Computed values

Within ωB97M-V/SMD//B3LYP-D4, the aqueous oxidation of the Ge-H bond of Ge(SiH3)F2-H (a cluster model of SiGe) by peracetic acid (3 further explicit waters, etchant at 1 mol/L, an alternative to the lowest path found, multistep oxidation) (remark: this method missed its lab check; rough, as a constrained structure stands in for a saddle; probably too high, as this functional overestimates saddles with a long O-O bond; ωB97M-V's barriers for Ge and SiGe are far above those from measured etch rates) is found to have a Gibbs energy barrier at 25 °C (largest rise from the reactants or any minimum reached first) of 136.2 kJ/mol.

Within ωB97M-V//r²SCAN+rVV10, the reaction [C5H7O2]* + Ru(tmm)(CO)3 → [C5H7O2]Ru(tmm)(CO)2* + CO (Ru(tmm)(CO)3 = tricarbonyl(trimethylenemethane)ruthenium) at a full inhibitor layer of acetylacetone (enol) (bound by Hacac + NH2* → C5H7O2* + NH3; 3.4 per nm²), less one molecule per cell, on a-Si$_{3}$N$_{4}$ with 4.3 NH$_{2}$/nm² and 4.3 NH/nm² (lateral cell area: 1.16 nm²) (remark: not checked against measurements; its edge-sharing tetrahedra may be unusually reactive; one patch of a glass that a learned potential made; the slab has a lower form) is found to have a reaction energy (from the separated reactants to the adsorbed products) of 0.37 eV and a reaction energy (from the separated reactants to the separated products) of 0.58 eV.